Ti₅Si (100) surface (space group Cmmm), 3.9 Å film by DFT-PBEsol → γ_surf 1.8 J/m2
BaYPt₂P₂ (112̄0) surface (space group P3̄m1), 6.2 Å film by MACE-MPA-0 (machine-learned potential) → γ_surf 1.0 J/m2
ordered PdIn₀.₅Ga₀.₅ (110) surface (space group P4/mmm), 4.3 Å film by DFT-HSE06 (remark: doubtful: it includes the strain energy of another functional's geometry) → γ_surf 0.9 J/m2
Ru₂PtNiAl₄ (110) surface (space group P4/mmm), 10.6 Å film by DFT-HSE06 (remark: doubtful: it includes the strain energy of another functional's geometry) → γ_surf 2.1 J/m2
Ru₂Co₂CuAl₅ (101) surface (space group P4/mmm), 11.6 Å film by DFT-HSE06 (remark: doubtful: it includes the strain energy of another functional's geometry) → γ_surf 2.1 J/m2
Ba₂Sr₃Pd (100) surface (space group Immm), 8.8 Å film by r2SCAN+SOC (remark: doubtful: it includes the strain energy of another functional's geometry) → γ_surf 0.5 J/m2
Pd₂Au₆Al (100) surface (space group C2/m), 14.1 Å film by DFT-HSE06 (remark: doubtful: it includes the strain energy of another functional's geometry) → γ_surf 0.9 J/m2
HfTa₂NbC₄ (112̄0) surface (space group R3m), 4.8 Å film by DFT-PBEsol → γ_surf 3.8 J/m2
BaZnO2 (space group Pna21), (100) surface, 12.6 Å film by GAM (remark: doubtful: it includes the strain energy of another functional's geometry) → γ_surf 0.4 J/m2
PbCO2Cl (space group C2/m), (110) surface, 4.1 Å film by DFT-PBEsol → γ_surf 0.1 J/m2
Sc₄RuZnGa₂ (101̄0) surface (space group R3̄m), 4.0 Å film by BEEF-vdW (remark: doubtful: it includes the strain energy of another functional's geometry) → γ_surf 1.5 J/m2
Pt₅Ag (110) surface (space group P4/mmm), 3.9 Å film by DFT-HSE06 (remark: doubtful: it includes the strain energy of another functional's geometry) → γ_surf 1.8 J/m2
Ba₂CoN₂ (010) surface (space group C2/m), 8.4 Å film by DFT-r2SCAN (remark: doubtful: the cell isn't fully relaxed) → γ_surf 0.5 J/m2
La₄As₂TeS (110) surface (space group Imma), 9.2 Å film by HISS (remark: doubtful: it includes the strain energy of another functional's geometry) → γ_surf 0.5 J/m2
Ba₆Pd₂Zn (112̄0) surface (space group P3̄1m), 11.8 Å film by MACE-MPA-0 (machine-learned potential) → γ_surf 0.3 J/m2
MgZrPdAg (110) surface (space group F4̄3m), 13.9 Å film by DFT-HSE06 (remark: doubtful: it includes the strain energy of another functional's geometry) → γ_surf 1.2 J/m2
CaIn₃Bi₂ (001) surface (space group C2/c), 17.9 Å film by DFT-PBEsol (remark: doubtful: the cells may differ in a second way, such as a distortion that only some of them made, so their differences needn't come from the stated change) → γ_surf 0.5 J/m2
Cu₂InSn (001) surface (space group Pmmn), 14.2 Å film by DFT-r2SCAN → γ_surf 0.9 J/m2
AgCu2 (space group P3112), (0001) surface, 13.0 Å film by MACE-MPA-0 (machine-learned potential) → γ_surf 0.9 J/m2
BaTeSe₂ (001) surface (space group C2/c), 7.2 Å film by DFT-PBEsol → γ_surf 0.3 J/m2
FeCo5Ga4 (space group P4/mmm), (110) surface, 6.0 Å film by DFT-r2SCAN (remark: doubtful) → γ_surf 1.8 J/m2
MnCr2TeO8 (space group Cmmm), (100) surface, 9.5 Å film by MS0 (remark: not the ground state; doubtful: it includes the strain energy of another functional's geometry) → γ_surf 1.0 J/m2
PdNiCu₄ (101) surface (space group P4/mmm), 10.2 Å film by DFT-HSE06 (remark: doubtful: it includes the strain energy of another functional's geometry) → γ_surf 1.6 J/m2
ZrTiPd (100) surface (space group I4mm), 7.9 Å film by DFT-r2SCAN → γ_surf 2.0 J/m2